dissociation of adsorbed SiCl2CH3 into adsorbed SiClCH3 and Cl on Ir(111)
functional: RPBE//rev-vdW-DF2
remark: not checked against measurements
ΔrE for separately adsorbed species: -0.20 eV

pristine Ru(0001), bis(diethylamino)silane adsorbed on a full inhibitor layer of (dimethylamino)trimethylsilane (bound by SiMe3(NMe2) → SiC5H14N* + ½ H2; 1.9 per nm²), less one molecule per cell,, 1.57 nm² surface unit cell, gas-phase pressure of 10 Pa
functional: transition-state theory on rev-vdW-DF2//r2SCAN+rVV10
remark: not checked against measurements; the inhibitors move aside, over an unknown barrier; with estimated vibrations
log10 θeq of the intact molecule at 250 °C, neglecting reactions: 0.0

antipolar orthorhombic (Pbca) HfO2 with Sn on 6.25% of the cation sites and uncompensated vacancies on 1.56% of the O sites, stress-free, one quasi-random Hf30Sn2O63 cell
functional: PBEsol
remark: not checked against measurements
E − E_Pca2_1: -11.1 meV per formula unit

O-O dimer formed by self-trapped holes (peroxide, defect charge +2) in a-InGaZnO4 at a reduced mass density of 5.53 g/cm³, within a few Å of an O site at EV, initially d(O–Ga) = 1.83 Å and d(O–Zn) = 1.90, 1.91 Å
functional: r2SCAN
remark: a learned potential made the glass; not checked against measurements, and a related check on crystals missed; a single hole may be bound too weakly; one site in one model; the holes would rather be in the valence band
effective two-electron correlation energy (U_eff): 0.56 eV

hexafluoroacetylacetone (enol) adsorbed on bare AlN(10-10), molecular adsorbate, areal density 1.08 nm⁻²
functional: ωB97M-V//r2SCAN+rVV10
remark: not checked against measurements; at best metastable, as a reacted form is lower in r2SCAN+rVV10
E_ads (negative for stable adsorption): -3.77 eV

the Zr vacancy on Al-terminated D023 Al3Zr(101), ideal cut, lowest-energy termination
functional: RPBE
remark: the same calculation in r2SCAN missed its lab check on pure metals' adatoms
energy barrier to migration parallel to [010]: 1.99 eV
E_f + Em, diffusion ∥ [010], stoichiometric, 300 °C: 2.57 eV
transition-state energy above the lowest-lying metastable state on the migration path along [010]: 1.63 eV

splitting of molecularly adsorbed H2 into 2 H adatoms on Co/Si-terminated CoSi(100)
functional: r2SCAN+rVV10//rev-vdW-DF2
remark: the same calculation in rev-vdW-DF2 missed its lab check; the slab's lower magnetic state isn't used
forward barrier Ea,fwd, referenced to the adsorbed reactant: 0.42 eV
ETS − E(gas-phase reactant): -0.41 eV

amorphous HfO2 with 6.7 OH per nm², reaction O-H* + Hf(NMe2)4 → O-Hf(NMe2)3* + HNMe2 (Hf(NMe2)4 = tetrakis(dimethylamido)hafnium) at a full inhibitor layer of acetylacetone (enol) (bound by Hacac + OH* → C5H7O2* + H2O; 3.3 per nm²), 1.19 nm² cell, gas at 10 Pa
functional: transition-state theory on r2SCAN+rVV10
remark: not checked against measurements; a surface atom is drawn up, over an unknown barrier; from a constrained structure, not a true saddle; one patch of a glass that a learned potential made; the top may be a constrained point on the way into the layer; the true top may be higher; with estimated vibrations
log10 of the net rate per site in s⁻¹ at 150 °C, for this reaction in the absence of competing ones: -23.4
log10 of the net rate per site in s⁻¹ at 250 °C, for this reaction in the absence of competing ones: -20.0
log10 of the net rate per site in s⁻¹ at 350 °C, for this reaction in the absence of competing ones: -17.6

aqueous species SiO(C3H4O3)(OH)2²⁻, tetrahedral, singlet, ligand bound by 1 alcohol O; ligand, in any protonation state: L-lactate
functional: B3LYP-D4/C-PCM with no outer waters
largest harmonic wavenumber: 3810 cm^-1

normal Al-O bond near the interface of a-Al2O3 on a-SiO2, 0.6 Å into the amorphous Al2O3 from interface 1, total charge 0, reaction: Al-O + H2 → Al-H + H-O
functional: HSE06
remark: one path at one site in one model; not checked against measurements
ΔE‡ (forward): 1.91 eV
activation energy of the reverse reaction: 0.74 eV
energy of reaction (final minus initial state): 1.16 eV

aqueous oxidation of the Si-H bond of Si(OSiH3)3-H (a cluster model of silicon's native oxide) by peracetic acid with HF, extra explicit H2O: 3, etchant: 1 M and preassociated, oxidation: multistep
functional: ωB97M-V/SMD//B3LYP-D4
remark: this method missed its lab check
electronic energy of the pre-reaction complex with respect to the separated reactants: -28.8 kJ/mol
electronic energy change from the isolated reactants to the first TS (silicon–oxygen bond formation and hydrogen transfer): 12.5 kJ/mol
Eel(adduct intermediate) − Eel(separated reactants): 6.9 kJ/mol
electronic energy of the second transition state relative to the separated reactants (H-O forms, Si-H breaks, O-O breaks and 2 H transfers): 47.5 kJ/mol
Eel(product complex) − Eel(separated reactants): -503.3 kJ/mol

amorphous In-Zn oxide (In:Zn = 1:1), Zn atom (neighbours O at 1.91, 1.93 and 2.04 Å; H at 1.70 Å; nearest metal Zn at 2.97 Å; 1.7 Å from the defect) at an O vacancy holding two H (charge +2; as one H on metal and a hydroxyl; the missing O was bonded to 3 In and 1 Zn; nearest metals Zn at 1.9 Å, In at 2.2 Å, In at 2.2 Å, In at 2.7 Å and Zn at 3.3 Å)
functional: HSE06 on r2SCAN geometries
remark: such values missed their lab check; a learned potential made the glass; the structure isn't a minimum in HSE06
⁶⁷Zn quadrupolar coupling constant C_Q: 19.1 MHz
quadrupole asymmetry parameter η: 0.30

non-crystalline In–Ga–Zn oxide with [In]:[Ga]:[Zn] = 3:1:2, In atom (bonded to 5 O; 3.85 Å from the defect) at an O vacancy (charge +2; the missing O was bonded to 3 In and 1 Zn; nearest metals In at 2.4 Å, In at 2.5 Å, In at 2.6 Å, Zn at 2.8 Å and In at 3.5 Å)
functional: r2SCAN
remark: not checked against measurements; a learned potential made the glass; without the cell's charged background, about 0.2 eV higher per unit of positive charge; with the core hole its sign may differ
In 1s binding energy shift in the initial-state approximation, relative to the In mean in the pristine film: 0.02 eV
initial-state indium 1s core-electron binding energy minus that of the same atom without the defect: 0.04 eV

pristine α-Al2O3(0001), ordered monolayer of the phosphonic acid C2H7O3P (R-PO(OH)2 → RPO3H* + H*, R = ethyl, H* on a surface anion), areal density 2.56 nm⁻², 1-molecule supercell
functional: rev-vdW-DF2
remark: this kind of calculation missed its lab check; protons moved, so the layer isn't quite the equation's product; includes a rearrangement of the surface
film thickness from the topmost atom of the uncoated substrate to the topmost atom of the monolayer, ignoring hydrogen: 5.3 Å

amorphous Ru50Ta50 with one Ru atom replaced by Al, arithmetic mean over sites
functional: PBEsol on r2SCAN geometries
remark: the same calculation in r2SCAN missed its lab check; a learned potential made the glass; only 1 site gave a value; sites were chosen for an easy hop of the host's atom
vacancy-mechanism activation energy referenced to Ru self-diffusion, ΔEm − Eb with Eb positive for attraction: -0.22 eV

alpha-quartz SiO2 (space group P3221), As on Si's site next to B on Si's site, charge -1, spin 1/2, about C1 symmetry, nucleus: Si with 4 O at 1.60 to 1.63 Å, 3.19 Å from the atom with the most spin
functional: HSE06
remark: this charge is never the stable one; the isotropic part lacks core polarization
²⁹Si A-tensor principal component of least magnitude: -3.01 MHz
median-magnitude eigenvalue of A(²⁹Si): -3.33 MHz
²⁹Si HF tensor principal value Aii (largest in magnitude): -10.2 MHz

CaPt2Ge2 (space group P4/nmm)
functional: PBEsol
remark: not checked against measurements; the lattice has imaginary phonons at 295 K in one or more functionals
combined area of the spin-up and spin-down Fermi surfaces: 23.4 Å⁻²
average Fermi velocity: 6.09 ×10⁵ m/s
density of states at the Fermi level: 0.452 states/(eV atom)

hexagonal lanthanum oxide (space group #164), nitrogen–germanium complex (N_{O}–Ge_{La}), charge +2, at a 4-fold site of O, C1 symmetry, local vibrational mode: the highest of 3 found about its light atoms, an asymmetric O-N-Ge stretch
functional: r2SCAN
remark: further local modes may be missing
fraction of the mode's kinetic energy localized on the defect's N atom: 0.64
squared amplitude of the normalised mass-weighted eigenvector on one O atom at a distance of 1.51 Å from the defect N: 0.32
mode KE fraction on one Ge (1.85 Å from defect N): 0.03
angle of the mode eigenvector to the crystallographic c axis at the defect's nitrogen atom: 50 deg

Heusler LuCu2In (space group #225), crystal structure from r2SCAN
functional: PBEsol + Boltzmann transport with a constant mean free path
remark: not checked against measurements
transverse orbital magnetoresistance ratio averaged over three axes for field times mean free path of 100 T nm: 1.4 %
transverse orbital magnetoresistance ratio averaged over three axes for field times mean free path of 1000 T nm: 47 %
orbital contribution to the longitudinal magnetoresistance at Bλ = 100 T nm, averaged over x, y and z: 0.83 %
orbital contribution to the longitudinal magnetoresistance at Bλ = 1000 T nm, averaged over x, y and z: 15 %

silicon-I, substitutional chromium atom (Cr_{Si}), charge -1, spin 3/2, about C3v symmetry, nucleus: Si with 3 Si at 2.32 Å and 1 Cr at 2.43 Å, 2.43 Å from the atom with the most spin
functional: HSE06
net spin within the atom's Voronoi cell: -0.005 electrons
integrated s spin density inside the atomic PAW sphere: -0.012 electrons
p-orbital spin population in the atom's PAW sphere: -0.022 electrons
d-projected spin magnetization within the atom's PAW sphere: 0.005 electrons

β-Si3N4(0001) bearing 6.0 NH2 groups and 6.0 NH groups per nm², reaction Hf-N-H* + AlMe3 → Hf-N-AlMe2* + CH4 (next cycle's ligand exchange; following N-H* + HfCl4 → N-HfCl3* + HCl and then N-HfCl3* + NH3 → N-HfCl2(NH2)* + HCl and then N-HfCl2(NH2)* + NH3 → N-HfCl(NH2)2* + HCl and then N-HfCl(NH2)2* + NH3 → N-Hf(NH2)3* + HCl; the grafted Hf is bonded to one N and two NH2 of the surface), slab model with a 1.50 nm² lateral cell
functional: r2SCAN+rVV10
ΔZPE‡ (transition state minus adsorbed state): -0.12 eV
zero-point energy correction to the transition-state energy relative to the separated reactants: -0.05 eV
zero-point energy correction to the adsorption energy before reaction: 0.07 eV
ZPE correction to the reaction energy, separated reactants → separated products: 0.02 eV

the gas-phase reaction SiH3(NSi2H6) + H2O → SiH2(NSi2H6)(OH) + H2, NSi2H6: disilylamido
functional: transition-state theory on CCSD(T)//PBE0-D3(BJ)
remark: not checked against measurements; the barrier from the reactants' complex may be much higher
log10 of the rate per molecule in s⁻¹ at a co-reactant partial pressure of 100 Pa and 200 °C: -13.3
log10 of the rate per molecule in s⁻¹ at a co-reactant partial pressure of 100 Pa and 300 °C: -10.6
log10 of the rate per molecule in s⁻¹ at a co-reactant partial pressure of 100 Pa and 400 °C: -8.6

gaseous CoOBr, name: bromooxocobalt
functional: ωB97M-V//ωB97X-D3(BJ)
E(anion, optimized) − E(anion, neutral geometry): -0.04 eV

P21/c ZrO2 with 3.12% of the cations replaced by Sr, charge-balanced by O vacancies at 1.56% site concentration, epitaxial constraint: polar phase (111), biaxial strain +3%, orientation of lowest energy for this phase, 1 SQS, Zr31SrO63
functional: r2SCAN+rVV10
effective coordination number (ECN) of Sr: 5.8
average first-shell bond length of Sr: 2.421 Å
effective coordination number (ECN) of Zr: 6.6
average first-shell bond length of Zr: 2.142 Å
effective coordination number (ECN) of O: 3.3
average first-shell bond length of O: 2.142 Å

gaseous ZnMe(hmds)⁺, doublet, cation of: (bis(trimethylsilyl)amido)(methyl)zinc
functional: ωB97X-D3(BJ)
Hirshfeld charge of the zinc atom: 0.59 e
total Hirshfeld charge of the methyl group: -0.12 e
Hirshfeld charge on the bis(trimethylsilyl)amido ligand: 0.53 e
Hirshfeld spin on Zn: 0.04
Hirshfeld spin population on the methyl ligand: 0.00
Hirshfeld spin population on the bis(trimethylsilyl)amido ligand: 0.96

Al-doped SrTiO3 perovskite with 1 Al on Ti sites and 1 interstitial hydrogen per 8 f.u., minimum-energy configuration among those sampled, fully optimized, P1 symmetry, a ≤ b ≤ c in pseudocubic notation
functional: PBEsol
remark: not checked against measurements; omits the quantum motion that keeps real SrTiO3 non-polar; includes local shifts around the defects
average polar displacement of Ti along a: 0.010 Å
mean Ti polar displacement along the b axis: 0.085 Å
polar displacement parallel to c averaged over titanium sites: 0.008 Å

surface decomposition of SiClCH2CHCH2* to SiCH2CHCH2* + Cl* on the Si termination of CoSi2(111)
functional: optB88-vdW//rev-vdW-DF2
remark: not checked against measurements
ΔrE for separately adsorbed species: 0.22 eV

the gas-phase dissociative ionization e⁻ + Co(CO)2(NO)(CNMe) → Co(CO)2(NO) + CNMe⁺ + 2 e⁻, CNMe: methyl isocyanide
functional: ωB97M-V//ωB97X-D3(BJ)
remark: not checked against measurements; spin-contaminated
thermochemical threshold at 0 K: 12.83 eV

surface decomposition of CH2NH* to CHNH* + H* on the Al termination of RuAl(100)
functional: RPBE//rev-vdW-DF2
forward barrier Ea,fwd, referenced to the adsorbed reactant: 0.60 eV
ETS − E(gas-phase reactant): -0.58 eV

the gas-phase reaction TeMe(vinyl) → TeMe + vinyl
functional: a collision-limit estimate on r2SCAN-D4//PBE0-D3(BJ)
remark: not checked against measurements; spin-orbit coupling is treated only roughly
common logarithm of an upper bound on the high-pressure-limit rate constant in s⁻¹ at 200 °C: -8.3
common logarithm of an upper bound on the high-pressure-limit rate constant in s⁻¹ at 300 °C: -3.7
common logarithm of an upper bound on the high-pressure-limit rate constant in s⁻¹ at 400 °C: -0.4

MoN (space group Pnma), interstitial H, another low site, H next to 1 N, 1.08 Å from the nearest ideal N site
functional: RPBE on rescaled r2SCAN geometries
remark: not checked against measurements
ZPE-uncorrected site energy measured from the r2SCAN-preferred hydrogen site (coordination of 3 Mo and 4 N): 0.32 eV

gaseous PH2(NHtBu)⁺, doublet, cation of: (tert-butylamino)phosphine
functional: ωB97X-D3(BJ)
distance between the central P atom and a coordinating H atom: 1.409 Å
P–N separation: 1.644 Å
H–P–H valence angle: 106 deg
smallest angle subtended at phosphorus by its hydrogen and nitrogen neighbours: 103 deg
largest angle subtended at P by H and N: 106 deg